Calculated properties

Q: What does PBE+D3(BJ) give for orthorhombic AlB$_{2}$N$_{3}$ (Imm2) (shear strain of +0.75% between the [010] and [001] directions)?
A: The hole mass (harmonic mean over directions) is 0.752 m_e.

Q: What does DFT (LDA) give for orthorhombic CuGaAsBr (I2$_{1}$2$_{1}$2$_{1}$)?
A: The formation energy is -0.28 eV/atom.

Q: What does DFT-PBEsol give for cubic NbP (Fm$\bar{3}$m)?
A: The density of states within about 0.2 eV of the Fermi level is 0.725 states/eV per atom and the mean Fermi velocity is 6.841 10⁵ m/s.

Q: What does PET-OMat-S (machine-learned potential) give for Au2Cu2In3Sn (Pmm2) (-2% biaxial strain in the (010) plane)?
A: The energy relative to the unstrained cell is 4.667 meV/atom and the mean in-plane stress, positive in tension is -1.723 GPa.